Calculated properties

r2SCAN ΔSCF on r2SCAN+rVV10 geometries gives a surface Ru atom (bonded to 6 Al and 4 Ru, and to I of the adsorbate; 0.1 Å above the adsorbate-free surface's top heavy atom; one of 2 alike) beside intact adsorbed HI on RuAl(110) (clean surface) (coverage 1.00 per nm²) (remark: its lab check passed, but had no case like this; at best metastable, as a reacted form is lower) a ΔBE(Ru 3d5/2) vs. the substrate peak of -0.03 eV, an initial-state Ru 3d5/2 chemical shift referenced to the substrate signal of 0.08 eV and a relaxation contribution to the Ru 3d5/2 chemical shift with respect to the substrate peak of -0.11 eV.